Calculations on an In-on-Ta substitution in 1T-tantalum disulphide (1 in every 9 substituted) with HSE yield a near-Fermi-level density of states (DOS, window half-width ≈ 0.4 eV) of 0.364 states/eV per atom.